With r²SCAN, we obtain for B-for-Si substitutional defect at the coincidence heterointerface between C54 TiSi2(001) and N-terminated wurtzite AlN(000-1) (in place of Si, 2.9 Å from the interface plane, 0.79 nm² per solute atom, 4:9 surface-cell supercell match, 0.1° in-plane twist, strain of 2.5% and 1.9% applied to AlN, a < b < c) (remark: not checked against measurements; an idealized interface, with no sites tried inside the AlN; it has split into two defects; the solute relaxes over 1 Å off that site) a segregation energy relative to a substitutional site in bulk TiSi2 (negative = favorable segregation) of -1.43 eV.
With r²SCAN, we obtain for substitutional B on a Si site at the C54 TiSi2(001)/bcc Ta(110) coincidence interface (1 solute atom per 1.18 nm², 6:15 surface cell match, 10.7° rotation, Ta strained by 1.6% and 0.2%, a < b < c setting) (remark: not checked against measurements; an idealized interface, with no sites tried inside the Ta; may depend strongly on the coverage) an energy of the solute at its most stable segregation site minus that on a substitutional site in bulk TiSi2 of -1.73 eV.
Calculations on W substituting for Ti at the coincidence interface of C54 TiSi2(001) with Si-terminated 3C-SiC(111) (substituting for Ti 1.0 Å from the interface plane, one solute atom per 0.59 nm², matched at 3:7 surface cells, rotated by 10.7°, SiC strained by 1.6% and 1%, with a the shortest axis and c the longest) with r²SCAN (remark: not checked against measurements; an idealized interface, with no sites tried inside the SiC) yield a segregation energy relative to a substitutional site in bulk TiSi2 (negative = favorable segregation) of 0.74 eV.
Calculations on Mo substituting for Si at the coherent interface of C54 TiSi2(001) with O-terminated α-quartz SiO2(0001) (one solute atom per 0.59 nm², matched at 1:1 surface cells, rotated by 0.1°, SiO2 strained by -2.9% and -3.4%, with a the shortest axis and c the longest) with r²SCAN (remark: not checked against measurements; an idealized interface, with no sites tried inside the SiO2; may not be fully relaxed) yield an energy of the solute at its most stable segregation site minus that on a substitutional site in bulk TiSi2 of -1.42 eV.